rev-vdW-DF2 predicts that the surface reaction CNH_ads → CN_ads + H_ads on single-crystal Mo(110) (remark: this method missed its lab check) has a reaction barrier measured from the adsorbed reactant of 0.96 eV.

r2SCAN+rVV10//rev-vdW-DF2 gives the reaction RuO3* → RuO2* + O* on Ru(0001) precovered with 5.9 I per nm² (1.02 nm² cell) (remark: the same calculation in rev-vdW-DF2 missed its lab check on clean surfaces' barriers; the saddle has no imaginary mode on a rigid slab) a reaction barrier measured from the adsorbed reactant of 0.00 eV, an Ea of the reverse step, with the products adsorbed apart as the reference of 1.38 eV and an ETS(covered) − ETS(clean), both relative to the gas phase of 2.00 eV.